Calculated properties

We ran r2SCAN+rVV10 on r2SCAN geometries on (111) cleavage through a layer of substitutional Fe on Cu sites in copper (space group Fm-3m, no. 225) (1 Fe per 4 primitive in-plane unit cells (planar density 4.52 × 10¹⁴ cm⁻²), electrically neutral cell, fracture plane between layers initially 2.06 Å apart) (remark: not checked against measurements) and found that its change in the rigid work of separation per Fe atom (from the pure crystal's) is 0.11 eV, its peak traction (in rigid separation, estimated at r2SCAN's peak opening) is 24.2 GPa and its relative change in the peak traction (from the pure crystal's, estimated at r2SCAN's peak opening) is 0.6 %.